Computed values

dissociation step *CHNH → *CH + *NH on the (111) facet of Mo / optB88-vdW//rev-vdW-DF2 (remark: the same calculation in rev-vdW-DF2 missed its lab check) / activation energy from the adsorbed reactant 0.39 eV
cyclo[CCHCHCHCH]* → CHCHCHCHC* on Ru(0001) / optB88-vdW//rev-vdW-DF2 (remark: the same calculation in rev-vdW-DF2 missed its lab check) / activation energy from the adsorbed reactant 0.62 eV
dissociation of adsorbed Al(CH₃)₂F into adsorbed Al(CH₃)₂ and F on Rh(111) / optB88-vdW//rev-vdW-DF2 (remark: the same calculation in rev-vdW-DF2 missed its lab check) / activation energy from the adsorbed reactant 1.41 eV / transition-state energy relative to the gas-phase reactant -0.47 eV
CH₄* → CH₃* + H* on Ir(111) precovered with 5.8 CH₃C/nm², simulation cell of 1.03 nm² in the surface plane / r2SCAN+rVV10//rev-vdW-DF2 (remark: the same calculation in rev-vdW-DF2 missed its lab check on clean surfaces' barriers) / activation energy from the adsorbed reactant 0.88 eV / Ea of the reverse step, with the products adsorbed apart as the reference 0.87 eV / transition-state energy relative to the gas-phase reactant 0.62 eV / coverage-induced shift of the transition-state energy from its clean-surface value, both relative to the gas phase 0.30 eV
reaction Ta((CH3)3CNH2)N* → TaN* + (CH3)3CNH2* on N-terminated ε-TaN(10-11) / r2SCAN+rVV10//rev-vdW-DF2 (remark: the same calculation in rev-vdW-DF2 missed its lab check) / activation energy from the adsorbed reactant 1.78 eV